First-principles data

When Pt5Ni (space group Cmmm) is calculated with optB86b-vdW, the magnetization M is 0.21 μ_B/atom.

We ran DFT (r2SCAN) on a (10-11) slab of Al2CoNi2 (about 9 Å thick (on the ordered crystal's own axes)) and found that its magnetization M is 0.27 μ_B/atom.

When a (11-20) slab of CF2Ho2 (about 7 Å thick, with Y for the outermost Ho) is calculated with hybrid DFT (HSE06), the magnetization M is 0.80 μ_B/atom.

We ran hybrid DFT (HSE06) on CuNi2Ru (space group R3m) (remark: doubtful) and found that its magnetization M is 0.76 μ_B/atom.

We ran DFT (PBEsol) on NaLiCuF6 (space group P312) and found that its magnetization M is 0.11 μ_B/atom.

We ran DFT (r2SCAN) on the (11-20) surface plane of CoNi5 (space group P-6m2) (3.7 Å film) and found that its magnetization M is 1.04 μ_B/atom.

When the (100) surface plane of Ni5Sn (space group Cmmm) (3.7 Å film) is calculated with hybrid DFT (HSE06) (remark: doubtful), the magnetization M is 0.71 μ_B/atom.

We ran DFT-LDA on the (100) surface plane of AsFe2Ni (space group I4/mmm) (3.5 Å film) and found that its magnetization M is 1.56 μ_B/atom.

We ran DFT-LDA on the (100) surface plane of Co4Sb2Sc (space group P42/mnm) (7.3 Å film) and found that its magnetization M is 0.83 μ_B/atom.

When Co3RhNi4Cu6 (space group Pm) is calculated with BEEF-vdW, the magnetization M is 0.55 μ_B/atom.

We ran DFT (r2SCAN) on the (10-10) surface plane of O6Ti2W (space group P-31m) (8.6 Å film) and found that its magnetization M is 0.22 μ_B/atom.

We ran OFR2 on HoB12 (holmium dodecaboride) (space group Fm-3m) and found that its magnetization M is 0.29 μ_B/atom.

We ran hybrid DFT (HSE06) on the (110) surface plane of cesium sodium iron chloride double perovskite (space group Fm-3m) (14.5 Å film) and found that its magnetization M is 0.50 μ_B/atom.

When the (110) surface of MnCo4Ga5 (space group P4/mmm) (7.9 Å film) is calculated with DFT (r2SCAN), the magnetization M is 0.53 μ_B/atom.

When Co5NbSc4 (space group P4/mmm) is calculated with HISS, the magnetization M is 0.24 μ_B/atom.

We ran LDA+SOC on F8NiPd2 (space group C2/m) (remark: not the ground state; doubtful) and found that its magnetization M is 0.19 μ_B/atom.